Simulation summary

Task: estimate the r²SCAN result for an O atom (bonded to 3 Ga and 1 Zn; 2.97 Å from the defect) at an O vacancy (charge 0; the missing O was bonded to 1 Ga and 3 Zn; nearest metals Ga at 1.6 Å, Zn at 1.6 Å, Zn at 1.9 Å, Zn at 2.5 Å and Zn at 3.3 Å) in amorphous In-Ga-Zn-O (In:Ga:Zn = 1:3:6) (remark: such values missed their lab check; a learned potential made the glass).
Answer: C_Q(¹⁷O) -2.29 MHz and asymmetry parameter η of the electric field gradient tensor 0.81

Task: estimate the rev-vdW-DF2 result for O₂* → 2 O* on O-precovered Ru(0001) (11.8 O/nm²) (1.02 nm² cell) (remark: not checked against measurements).
Answer: ΔE of reaction with adsorbates at infinite separation -2.66 eV

Q: What does ωB97M-V//ωB97X-D3(BJ) give for the reaction Mo(O)HCl(g) → Mo(O)H(g) + Cl(g) (remark: not checked against measurements)?
A: The 0 K bond dissociation energy is 4.68 eV.

Q: What does HSE06 ΔSCF on r2SCAN geometries give for a H interstitial (Hᵢ) in monoclinic GaInO₄Zn (space group P2/m) (Ga and Zn ordered in rows, charge +1, atom: O with 1 H at 0.97 Å, 1 Ga at 1.94 Å and 2 Zn at 2.08 to 2.09 Å, 1.0 Å from the defect) (remark: such values missed their lab check)?
A: The O 1s XPS chemical shift vs. the equivalent site in the defect-free crystal is 2.36 eV and the O 1s core-level binding energy shift relative to the average over O sites in the perfect crystal is 2.43 eV.

Q: What does RPBE ΔSCF on r2SCAN+rVV10 geometries give for a Cl atom (in Cl2In; bonded to In, and to Ir of the surface) of reacted InCl3 (split into Cl2In (on Ir) and Cl (on Ir)) on clean Ir(111) (coverage 0.98 per nm²) (remark: not checked against measurements; other products may be lower)?
A: The ΔBE(Cl 2p3/2) vs. Cl bonded to In in InCl₃(g) (adsorbate-free surface work function Φ added) is -2.71 eV.

Q: What does HSE06 on r2SCAN+rVV10 geometries give for SrTiO₃ (perovskite, 8 f.u. cell, 4 Ba in place of Sr) (one quasi-random cell, (001) film clamped to the lattice of LaNiO3, space group P42mc) (remark: not checked against measurements; functionals give different forms of the perovskite cell; for one orientation of the dopants)?
A: The calculated band gap is 3.53 eV.

Q: What does ωB97X-D3(BJ) give for the gas-phase protolysis GeH4 + HCOOH → GeH3OCHO + H2?
A: The d(Ge-H) for the reacting bond of reactant 1 is 1.53 angstrom, the Mayer bond order (MBO) of the reactive Ge–H bond in the first reactant is 0.96, the Hirshfeld atomic charge on germanium in reactant 1 is 0.24 e, the d(H–O) of the reacting bond in the second reactant is 0.97 angstrom and the MBO of the reacting H–O bond in reactant 2 is 0.95.

Q: What does r²SCAN give for an O atom (neighbours Ga at 1.91 Å (which has 4 O), Zn at 2.00 Å (4 O), Zn at 2.08 Å (4 O), In at 2.31 Å (5 O); 2.37 Å from the defect) at interstitial H (charge 0; as H on metal; nearest metals Zn at 1.7 Å, Zn at 2.0 Å, In at 3.1 Å, Ga at 3.1 Å and Zn at 3.3 Å) in amorphous In-Ga-Zn-O (In:Ga:Zn = 2:1:2) (remark: a learned potential made the glass; the structure isn't a minimum in HSE06; this form is never the stable one in HSE06)?
A: The ¹⁷O Fermi contact term is -49.0 MHz, the principal value of A(¹⁷O) with the smallest magnitude is -22.0 MHz, the ¹⁷O hyperfine coupling A_yy (intermediate-magnitude principal value) is -23.0 MHz and the largest-magnitude principal value of the ¹⁷O hyperfine tensor is -102 MHz.

Q: What does harmonic transition-state theory on r2SCAN+rVV10//rev-vdW-DF2 give for the CHCHCHC + O → CCHCHC + OH reaction with all species adsorbed on Mo(110) (remark: the same calculation in rev-vdW-DF2 missed its lab check on barriers)?
A: The log₁₀(k_1/s⁻¹), forward step, per site with θ = 1 for each adsorbed reactant, T = 200 °C is -0.9, the log₁₀(k_1/s⁻¹), forward step, per site with θ = 1 for each adsorbed reactant, T = 300 °C is 1.6, the log₁₀(k_1/s⁻¹), forward step, per site with θ = 1 for each adsorbed reactant, T = 400 °C is 3.3 and the log10 of the reverse reaction rate per site in s⁻¹ at unit coverages and 300 °C is 8.3.

Task: estimate the r²SCAN result for a Si–O defect pair (Si_Hf–Oᵢ) in ferroelectric orthorhombic HfO₂ (in its lowest form at each charge) (remark: not checked against measurements).
Answer: lowest principal elastic dipole moment at charge 0 (positive sign: defect expands the lattice) -1.4 eV, intermediate eigenvalue of the elastic dipole tensor in charge state 0 (positive for lattice expansion) 6.2 eV and highest principal component of the elastic dipole tensor, P_max (charge state 0, positive for expansion of the host) 15.2 eV

Task: estimate the RPBE result for a single Ir adatom on Cu(111) under 1.5% of biaxial tension (remark: the same calculation in r2SCAN+rVV10 missed its lab check on metal adatoms; functionals disagree on its spin).
Answer: adsorption energy relative to the free atom (negative = bound) -3.595 eV

Q: What does RPBE ΔSCF on r2SCAN+rVV10 geometries give for a Cl atom (bonded to Si; one of 2 alike) of intact adsorbed SiH2Cl2 on bare TiSi₂ (001) substrate (C54 phase) (coverage 0.64 per nm²) (remark: not checked against measurements; the thin slab distorts; the surface is metastable, as it has a lower form; at best metastable, as a reacted form is lower)?
A: The ΔBE(Cl 2p3/2) vs. Cl bonded to Si in SiH₂Cl₂(g) (adsorbate-free surface work function Φ added) is -3.91 eV.

Q: What does PBE0-D3(BJ)//ωB97X-D3(BJ) give for the gas-phase dissociative electron attachment e⁻ + GaMe2(SiCl3) → GaMe2⁻ + SiCl3 (remark: not checked against measurements)?
A: The thermodynamic threshold energy at 0 K is 2.15 eV.

Task: estimate the LAK on r2SCAN geometries result for an O atom (bonded to 2 In and 1 Ga; 3.29 Å from the defect) at an O vacancy (charge 0; the missing O was bonded to 3 In and 1 Ga; nearest metals Ga at 1.4 Å, In at 1.8 Å, In at 2.3 Å, In at 2.9 Å and Ga at 3.7 Å) in amorphous In-Ga-Zn oxide (In:Ga:Zn = 3:2:1) (remark: such values missed their lab check; a learned potential made the glass; the structure isn't a minimum in HSE06).
Answer: C_Q(¹⁷O) 5.16 MHz

Q: What does r²SCAN give for a H interstitial (Hᵢ) in zinc-blende AlAs (space group F4̄3m) (charge -1, C2v symmetry, local vibrational mode: the 3rd highest of 4, a bend or wag of H across its bonds to Al and Al) (remark: the cell may be too small)?
A: The proportion of the vibrational mode's kinetic energy localised on the hydrogen of the defect is 0.98 and the tilt of the defect H atom's oscillation direction away from ⟨110⟩ is 0 deg.

Q: What does ωB97M-V//ωB97X-D3(BJ) give for the gas-phase dissociation 1-C4H8 → allyl + CH3 (parent molecule: 1-butene, allyl: allyl radical) (remark: not checked against measurements)?
A: The 0 K bond dissociation energy is 3.18 eV.

Task: estimate the CCSD(T)//ωB97X-D3(BJ) result for gas-phase negative ion formation via e⁻ + ZnCl₂(NH₃) → ZnCl(NH₃) + Cl⁻ (remark: not checked against measurements).
Answer: thermodynamic threshold energy at 0 K 1.19 eV

Q: What does B2GP-PLYP-D3(BJ)//ωB97X-D3(BJ) give for gaseous Fe(CO)3(NCMe)⁺ (quartet, cation of: (acetonitrile)tricarbonyliron) (remark: a ground state's spin is unsure)?
A: The doublet-state electronic energy with respect to the quartet state is -0.13 eV.

Task: estimate the LDA on r2SCAN+rVV10 geometries result for (0001)-oriented wurtzite ZnO between shorted (111)-oriented gold electrodes (8 cation planes thick, fcc Au strained to fit the film, abrupt single-domain model) (remark: not checked against measurements; an electrode reconstructed; carriers spilled into the film in r2SCAN+rVV10, so barriers and fields reflect a pinned band edge, not the interface).
Answer: out-of-plane E-field in the film (negative if depolarizing) -2.5 MV/cm

Q: What does r2SCAN+rVV10 give for a 5-layer stack of WS2 in AbA BcB CbC BcB CbC stacking (sites lettered from the bottom, anions in capitals) (remark: not checked against measurements)?
A: The electrostatic potential offset of layer 5 relative to layer 4 (averaged over each layer's atoms, layers labelled from the bottom) is -6.9 mV and the net electron transfer from layer 4 to the overlying layer 5 is 0.07 ×10¹² cm⁻².

Q: What does r²SCAN give for a Zn atom (neighbours O at 1.95, 1.96 and 2.15 Å; H at 1.64 Å; nearest metal Ga at 2.81 Å; 1.64 Å from the defect) at an O vacancy holding one H (charge -1; as H on metal; the missing O was bonded to 2 Ga and 2 Zn; nearest metals Ga at 1.5 Å, Ga at 1.6 Å, Zn at 1.9 Å, Zn at 2.4 Å and Zn at 2.9 Å) in amorphous GaZnO_x (Ga/Zn = 1/1) (remark: such values missed their lab check; a learned potential made the glass; metals trap two of the electrons, and in HSE06 such forms are almost never as stable as charge +1)?
A: The ⁶⁷Zn C_Q is 21.7 MHz and the asymmetry parameter η of the electric field gradient tensor is 0.11.

Task: estimate the r2SCAN+rVV10 result for the reaction O-H* + Hf(NMe2)4 → O-Hf(NMe2)3* + HNMe2 (Hf(NMe2)4 = tetrakis(dimethylamido)hafnium) at a full inhibitor layer of trimethoxy(propyl)silane (bound by Si(nPr)(OMe)3 + H* → SiC5H13O2* + CH4O; 2.0 per nm²), less one molecule per cell, on amorphous WO₃ with 4.1 OH/nm² (model of the native oxide on W) (1.46 nm² cell) (remark: not checked against measurements; one patch of a glass that a learned potential made).
Answer: reaction energy to the adsorbed products, relative to the separated reactants -2.17 eV and net reaction energy with reactants and products at infinite separation -1.52 eV

Q: What does HSE06 on r2SCAN+rVV10 geometries give for zincblende Al₀.₆₇Sc₀.₃₃N containing substitutional Ca (8.33 at.%, cation basis) and O (8.33 at.%, anion basis) (stress-free, one quasi-random Al28Sc16Ca4N44O4 cell) (remark: not checked against measurements)?
A: The ΔE_v relative to wurtzite (anion alignment) is 0.10 eV and the conduction-band offset relative to the wurtzite phase, aligned at the anions is -0.63 eV.

Q: What does rev-vdW-DF2 give for Pt on Te's site in free-standing monolayer 2H-MoTe2 (remark: not checked against measurements)?
A: The formation energy when neutral (from fcc Pt and solid Te) is 2.14 eV.

Q: What does r2SCAN-D4//ωB97X-D3(BJ) give for the gas-phase dissociative ionization e⁻ + SiMe2Ph → SiMePh + CH3⁺ + 2 e⁻ (remark: not checked against measurements)?
A: The thermodynamic threshold energy at 0 K is 12.92 eV.

Q: What does PBEsol on r2SCAN geometries give for dissolved Ag in tetragonal Mo₂N (space group I4₁/amd) (rich limits set by the pure elements or spontaneous vacancies, ignoring other compounds) (remark: the same calculation in r2SCAN missed its lab check; the host's order may not be its lowest; the perfect host can distort, which makes this less sure; may not be converged with the cell's size; this route is in doubt)?
A: The Mo-rich equilibrium activation enthalpy of diffusion via V_Mo, with its most stable site as the zero of energy is 3.38 eV and the N-rich equilibrium activation enthalpy of diffusion via V_Mo, with its most stable site as the zero of energy is 3.08 eV.

Task: estimate the r2SCAN+rVV10 result for MoOCl₄/NiAl(110), clean surface (coverage 1.08 per nm², intact) (remark: at best metastable, as a reacted form is lower in r2SCAN+rVV10).
Answer: net Bader charge of the adsorbate -2.06 e, ΔΦ_ads 0.86 eV and unsigned net spin moment of the adsorbate by Hirshfeld population analysis 1.45 Bohr magnetons

Task: estimate the harmonic transition-state theory on r2SCAN+rVV10//rev-vdW-DF2 result for Al(CH₃)₂BrCl_ads → Al(CH₃)₂Cl_ads + Br_ads on aluminum-terminated Al₃Ti(110) (remark: the same calculation in rev-vdW-DF2 missed its lab check on barriers; an adsorbate has partly split).
Answer: log10 of the reverse reaction rate per site in s⁻¹ at unit coverages and 300 °C 8.0

Task: estimate the a collision-limit estimate on ωB97M(2)//PBE0-D3(BJ) with Lindemann falloff result for the gas-phase reaction SiCl3N(CH3)2 → SiCl3N(CH2)(CH3) + H (remark: not checked against measurements).
Answer: decadic logarithm of the maximum rate coefficient in s⁻¹ at 300 °C in 100 Pa of N₂ -18.2

Q: What does r²SCAN give for Al on Ni's site paired with one Ni vacancy in Al3Ni (space group Pnma) (remark: not checked against measurements; a lower path may exist)?
A: The migration volume along b is 1.8 Å^3, the Vineyard attempt frequency along b is 840 THz and the magnitude of the imaginary frequency at the saddle point along b is 3.1 THz.

Task: estimate the ωB97M-V/SMD//B3LYP-D4 with no outer waters result for [Ir(OH)₂(H₂O)₄]⁺(aq) (octahedral, singlet).
Answer: HOMO level -8.791 eV, lowest unoccupied molecular orbital (LUMO) energy (state may be diffuse) 0.497 eV, implicit solvation energy -363.2 kJ/mol and dipole moment (origin at the center of mass) 5.06 D

Q: What does r²SCAN give for a Zn vacancy defect (VZn) in zincite (OZn) (net spin 2 μB at charge 0 and 1 μB at charge -1) (remark: from an extrapolated curve; such barriers missed their lab check, and real ones can be far lower)?
A: The classical electron capture barrier at charge 0 from the configuration coordinate diagram is 0.69 eV.